DFT results

Zn₂SnGeAsSb₃ [P1]
functional: rSCAN
remark: doubtful: it includes the strain energy of another functional's geometry
formation energy referenced to the C2 phases of Zn₂Sn₂AsSb₃ and Zn₂Ge₂AsSb₃: 5.816 meV atom⁻¹